First-principles data

compound & case & method & remark & result \\
\hline
reaction Cu(hfac)(cod)* → Cu(cod)* + hfac* on Al/Cu-terminated θ-CuAl2(101) & cod: 1,5-cyclooctadiene, hfac: hexafluoroacetylacetonate & harmonic transition-state theory on optB88-vdW//rev-vdW-DF2 & the same calculation in rev-vdW-DF2 missed its lab check on barriers; the surface itself rearranges; it probably has a faster way to split & log₁₀(k_−1/s⁻¹), reverse step, per site with θ = 1 for each reacting adsorbate, T = 300 °C 6.7 \\
reaction Pt(CH3)2(cod)* → Pt(CH2)(CH3)(cod)* + H* on Pt(111) & cod: 1,5-cyclooctadiene & harmonic transition-state theory on r2SCAN+rVV10//rev-vdW-DF2 & the same calculation in rev-vdW-DF2 missed its lab check on barriers; an adsorbate's ring lies on the surface, and has nearly left its metal; it probably has a faster way to split & log₁₀(k_−1/s⁻¹), reverse step, per site with θ = 1 for each reacting adsorbate, T = 300 °C 4.0 \\
Al(N(CH$_{3}$)$_{2}$)2(Me-amd)(ad) → Al(N(CH$_{3}$)$_{2}$)(Me-amd)(ad) + N(CH$_{3}$)$_{2}$(ad) (RuAl(110) slab, Al/Ru termination) & Me-amd: N,N'-dimethylacetamidinate & harmonic transition-state theory on RPBE//rev-vdW-DF2 & - & log₁₀(k_−1/s⁻¹), reverse step, per site with θ = 1 for each reacting adsorbate, T = 300 °C -1.7; log10 of the reaction probability per gas-surface collision at 300 °C -16.1 \\
reaction IrCp(CO)2* → Ir(cyclo[CCHCHCHCH])(CO)2* + H* on Ir(211) & - & harmonic transition-state theory on r2SCAN+rVV10//rev-vdW-DF2 & the same calculation in rev-vdW-DF2 missed its lab check on barriers; an adsorbate's ring lies on the surface, and has nearly left its metal; it probably has a faster way to split & log₁₀(k_−1/s⁻¹), reverse step, per site with θ = 1 for each reacting adsorbate, T = 300 °C -0.5 \\
SiH$_{2}$I$_{2}$(ads) → SiH$_{2}$I(ads) + I(ads) on Si-terminated Mo$_{3}$Si(110), N(CH$_{3}$)$_{2}$-precovered at 3.7 nm⁻² & surface cell area 1.35 nm² & harmonic transition-state theory on RPBE//rev-vdW-DF2 & the layer rearranges into a higher form than its reference, and a lower one may exist; the search may have missed a lower arrangement of the layer & log₁₀(k_−1/s⁻¹), reverse step, per site with θ = 1 for each reacting adsorbate, T = 300 °C 4.6 \\
reaction MoCp(CO)(NO)* → MoCp(CO)* + NO* on Mo(111) & - & harmonic transition-state theory on rev-vdW-DF2 & this method missed its lab check on barriers; an adsorbate's ring lies on the surface, and has nearly left its metal; the saddle has no imaginary mode on a rigid slab & log₁₀(k_−1/s⁻¹), reverse step, per site with θ = 1 for each reacting adsorbate, T = 300 °C 10.2 \\
reaction Ta((CH3)3CN)(N(CH3)2)3(NH3)* → Ta((CH3)3CN)(N(CH3)2)2(NH3)* + N(CH3)2* on N-terminated ε-TaN(10-11) & - & harmonic transition-state theory on RPBE//rev-vdW-DF2 & - & log₁₀(k_−1/s⁻¹), reverse step, per site with θ = 1 for each reacting adsorbate, T = 300 °C -8.3 \\
the reaction RuCp2* + O* → Ru(Cp)* + cyclo[CH(O)CHCHCHCH]* on Ru(10-15) & - & harmonic transition-state theory on RPBE//rev-vdW-DF2 & an adsorbate's ring lies on the surface, and has nearly left its metal; only an estimate, as no saddle converged & log₁₀(k_−1/s⁻¹), reverse step, per site with θ = 1 for each reacting adsorbate, T = 300 °C -9.9 \\
surface reaction SiH$_{2}$Cl$_{2}$(ads) → SiHCl$_{2}$(ads) + H(ads) on Ni/Si-terminated NiSi(111) initially covered with PF$_{3}$ at 2.6 per nm² & surface cell area 1.16 nm² & harmonic transition-state theory on RPBE//rev-vdW-DF2 & the barrier may be too high, as the path starts above the reactants' lowest state; the layer rearranges into a higher form than its reference, and a lower one may exist & log₁₀(k_−1/s⁻¹), reverse step, per site with θ = 1 for each reacting adsorbate, T = 300 °C -5.1; log10(reaction probability per collision from the gas) at 300 °C, site blocking by the layer ignored -18.3 \\
reaction Ni(EtCp)* → Ni* + (EtCp)* on Al-terminated Ni2Al3(10-11) & - & harmonic transition-state theory on rev-vdW-DF2 & this method missed its lab check on barriers; the surface itself rearranges; a lower minimum than the products' lies just after the saddle; DFT didn't follow the whole path & log₁₀(k_−1/s⁻¹), reverse step, per site with θ = 1 for each reacting adsorbate, T = 300 °C 3.9 \\
the reaction SiHCl3* → SiHCl2* + Cl* on Si-terminated tetragonal WSi2(112) precovered with 14.5 Si per nm² & 1.24 nm² cell & harmonic transition-state theory on RPBE//rev-vdW-DF2 & the surface itself rearranges; an adsorbed state may be short-lived; the search may have missed a lower arrangement of the layer; the saddle is mainly another motion than the bond's breaking & log₁₀(k_−1/s⁻¹), reverse step, per site with θ = 1 for each reacting adsorbate, T = 300 °C -3.7 \\
SiH$_{4}$* → SiH$_{3}$* + H* reaction on tmm-precovered (2.1 tmm/nm²) RuSi(110) of CsCl type with Ru/Si termination & 0.97 nm² cell, tmm: trimethylenemethane & harmonic transition-state theory on r2SCAN+rVV10//rev-vdW-DF2 & the same calculation in rev-vdW-DF2 missed its lab check on clean surfaces' barriers & log₁₀(k_−1/s⁻¹), reverse step, per site with θ = 1 for each reacting adsorbate, T = 300 °C 8.1; log10(reaction probability per collision from the gas) at 300 °C, site blocking by the layer ignored 0.0 \\
surface reaction Ni(CH$_{2}$CHCH$_{2}$)(ads) → Ni(CH$_{2}$CHCH)(ads) + H(ads) on Al/Ni-terminated NiAl(110) initially covered with Al(CH$_{3}$) at 6.4 per nm² & surface cell area 0.94 nm² & harmonic transition-state theory on rev-vdW-DF2 & this method missed its lab check on clean surfaces' barriers; the layer rearranges into a higher form than its reference, and a lower one may exist; an adsorbed state may be short-lived & log₁₀(k_−1/s⁻¹), reverse step, per site with θ = 1 for each reacting adsorbate, T = 300 °C 10.2 \\
the reaction SiH3CH3* → SiH2CH3* + H* on Co/Si-terminated CoSi(100) precovered with 0.6 iPr-dad per nm² & 1.56 nm² cell, iPr-dad: 1,4-diisopropyl-1,4-diazabutadiene & harmonic transition-state theory on r2SCAN+rVV10//rev-vdW-DF2 & the same calculation in rev-vdW-DF2 missed its lab check on clean surfaces' barriers; the energy of spin polarization is rev-vdW-DF2's; the slab's lower magnetic state isn't used & log₁₀(k_−1/s⁻¹), reverse step, per site with θ = 1 for each reacting adsorbate, T = 300 °C 5.6 \\
reaction SiH$_{2}$Cl$_{2}$* → SiHCl$_{2}$* + H* on Ni-terminated δ-Ni$_{2}$Si(100) (axes b < a < c) precovered with 2.9 PF$_{3}$ per nm² & surface cell area 1.05 nm² & harmonic transition-state theory on r2SCAN+rVV10//rev-vdW-DF2 & the same calculation in rev-vdW-DF2 missed its lab check on clean surfaces' barriers; the layer rearranges into a higher form than its reference, and a lower one may exist & log₁₀(k_−1/s⁻¹), reverse step, per site with θ = 1 for each reacting adsorbate, T = 300 °C 8.2; log10(reaction probability per collision from the gas) at 300 °C, site blocking by the layer ignored 0.0 \\
SiH$_{3}$CH$_{3}$* → SiH$_{2}$CH$_{3}$* + H* elementary reaction on Si-terminated MnP-type RhSi ((011) facet, axes b < a < c) with an Rh precoverage of 20.2 per nm² & surface cell area 1.58 nm² & harmonic transition-state theory on rev-vdW-DF2 & this method missed its lab check on clean surfaces' barriers; the saddle has no imaginary mode on a rigid slab; the saddle is mainly another motion than the bond's breaking; further bonds break past the saddle & log₁₀(k_−1/s⁻¹), reverse step, per site with θ = 1 for each reacting adsorbate, T = 300 °C -5.6; log10 of the reaction probability per gas-surface collision at 300 °C 0.0 \\
dissociation of adsorbed SiF2I2 into adsorbed SiFI2 and F on the Si/Ti-terminated Ti5Si3(0001) surface & - & harmonic transition-state theory on optB88-vdW//rev-vdW-DF2 & the same calculation in rev-vdW-DF2 missed its lab check on barriers; the program warned about an electronic state; the barrier may be too low, as DFT didn't follow the whole path; it probably has a faster way to split & log₁₀(k_−1/s⁻¹), reverse step, per site with θ = 1 for each reacting adsorbate, T = 300 °C -2.4; log10 of the reaction probability per gas-surface collision at 300 °C 0.0 \\
decomposition of CH$_{3}$C(C)NCCHN* to CH$_{3}$C(C)NC* + HCN* on the (110) face of CoAl terminated by both aluminum and cobalt and carrying 14.3 Al adatoms per square nanometer & surface cell area 0.91 nm² & harmonic transition-state theory on rev-vdW-DF2 & this method missed its lab check on clean surfaces' barriers; the barrier may be too high, as the path starts above the reactants' lowest state; the surface itself rearranges; the barrier may be too low, as DFT didn't follow the whole path & log₁₀(k_−1/s⁻¹), reverse step, per site with θ = 1 for each reacting adsorbate, T = 300 °C 3.6 \\
the reaction SiH2I2* → SiHI2* + H* on Si-terminated CoSi2(111) precovered with 9.0 Cl per nm² & 1.12 nm² cell & harmonic transition-state theory on RPBE//rev-vdW-DF2 & the surface itself rearranges; the layer rearranges into a higher form than its reference, and a lower one may exist; may include a further rebuilding of the surface & log₁₀(k_−1/s⁻¹), reverse step, per site with θ = 1 for each reacting adsorbate, T = 300 °C 11.9; log10(reaction probability per collision from the gas) at 300 °C, site blocking by the layer ignored -33.4 \\
surface step HCOOH* + F* → HCOO* + HF* on an Rh(111) slab carrying 9.9 preadsorbed F atoms per nm² & surface cell area 1.01 nm² & harmonic transition-state theory on optB88-vdW//rev-vdW-DF2 & the same calculation in rev-vdW-DF2 missed its lab check on clean surfaces' barriers; an adsorbed state may be short-lived; only an estimate, as no saddle converged & log₁₀(k_−1/s⁻¹), reverse step, per site with θ = 1 for each reacting adsorbate, T = 300 °C 2.1 \\
the reaction SiH3CH3* → CH3* + SiH3* on Si-terminated NbSi2(10-12) precovered with 7.8 CH3 per nm² & 1.53 nm² cell & harmonic transition-state theory on RPBE//rev-vdW-DF2 & the surface itself rearranges; the layer rearranges into a higher form than its reference, and a lower one may exist; the barrier may be far too high, as the path may not begin at the reactant's lowest pose; may include a further rebuilding of the surface; only an estimate, as no saddle converged & log₁₀(k_−1/s⁻¹), reverse step, per site with θ = 1 for each reacting adsorbate, T = 300 °C 2.8 \\
reaction SiH3CH3* → CH3* + SiH3* on Si-terminated IrSi(011) (axes b < a < c) precovered with 8.9 CH3 per nm² & surface cell area 1.57 nm² & harmonic transition-state theory on optB88-vdW//rev-vdW-DF2 & the same calculation in rev-vdW-DF2 missed its lab check on clean surfaces' barriers; the layer has a lower arrangement that the search missed; the barrier may be too high, as the path starts above the reactants' lowest state; counts from the reactant's rearranged layer; the top may be too high, as its layer is in a higher form than the reactant's; the barrier may be too low, as DFT didn't follow the whole path & log₁₀(k_−1/s⁻¹), reverse step, per site with θ = 1 for each reacting adsorbate, T = 300 °C -4.7; log10(reaction probability per collision from the gas) at 300 °C, site blocking by the layer ignored -25.5 \\
surface step Rh(CO)$_{2}$(ads) → Rh(CO)(ads) + CO(ads) on Al/Rh-terminated RhAl(110) with a preadsorbed Al(CH$_{3}$) coverage of 5.9 nm⁻² & surface cell area 1.01 nm² & harmonic transition-state theory on RPBE//rev-vdW-DF2 & the layer rearranges into a higher form than its reference, and a lower one may exist; the saddle has no imaginary mode on a rigid slab & log₁₀(k_−1/s⁻¹), reverse step, per site with θ = 1 for each reacting adsorbate, T = 300 °C 1.4 \\
the reaction SiHCl3* → SiHCl2* + Cl* on Si-terminated NiSi2(111) precovered with 15.6 Ni per nm² & 1.15 nm² cell & harmonic transition-state theory on optB88-vdW//rev-vdW-DF2 & the same calculation in rev-vdW-DF2 missed its lab check on clean surfaces' barriers; may be too fast, as any rise to the separated fragments isn't counted; a reactant or product has no intact minimum & log₁₀(k_−1/s⁻¹), reverse step, per site with θ = 1 for each reacting adsorbate, T = 300 °C 7.9 \\